DFT results

r2SCAN+rVV10 gives SnTa₃ (space group No. 223) (face: (2 1 1), rich: Sn) a surface energy of the lowest termination of (211) at the Sn-rich limit of 0.97 J/m² and a work function of the lowest termination of (211) at the Sn-rich limit of 4.55 eV.